DFT results

crystal	space group	functional	depth of Ce³⁺'s 5d level below the conduction band [eV]
LaLuBr₂F₄	R3m	PBEsol ΔSCF	0.63